Computed values

| formula | space group | system | functional | result |
|---|---|---|---|---|
| HfTi2N3 | P-3m1 | (10-10) surface, 10.7 Å film | DFT (PBE) | surface energy per unit area 2.46 J/m² |
| trigonal SnO2(0001) | #154 | 6.3 Å film | SevenNet-0 (machine-learned potential) | surface energy per unit area 0.70 J/m² |
| Sn2SSe3 | Pc | - | PET-OMat-S+D3(BJ) (machine-learned potential) | wavenumber of the lowest-lying optical phonon at the Brillouin zone centre (negative if imaginary) 59.78 cm⁻¹ |
| In6Se3Te2S | Cm | sheet, 1 layer | HSE06@PBE | computed smallest direct gap 2.318 eV |
| AlYO3 | - | (11-20) film, about 8 Å thick (on the ordered crystal's own axes) | DFT (PBE) | computed smallest direct gap 4.029 eV |
| AlB3N2P2 | Cm | (010) surface, 6.1 Å film | r2SCAN meta-GGA | mean nearest-neighbor separation 1.648 Å; geometric slab thickness excluding atomic radii 5.448 Å; separation of the closest pair of atoms 1.437 Å |
| orthorhombic HgCdSSe | #25 | - | DFT (PBEsol) | length of lattice vector a 4.227 Å; b-axis length 4.234 Å; cell length c 5.969 Å |
| Hf2Pd | - | (100) film, about 8 Å thick, with Au for the outermost Pd | DFT (PBEsol) | mean nearest-neighbor separation 2.814 Å; out-of-plane distance between the outermost atoms 6.369 Å; separation between a replacement atom and the closest atom in the rest of the thin film 2.822 Å |